Calculated properties

| Crystal | Symmetry | Case | Theory | Remark | Result |
|---|---|---|---|---|---|
| Sr$_{2}$HfTiO$_{6}$ | I4/m, no. 87 | neutral vacancy on the strontium sublattice (V$_{Sr}$), supercell size: 30 atoms, reference: pure elements | GGA-PBEsol | - | formation energy 8.92 eV |
| InGaS2 | P-6m2 | Sn substituting for Ga, 1 in 8 | MS2 | doubtful: it includes the strain energy of another functional's geometry | substitution energy 1.76 eV |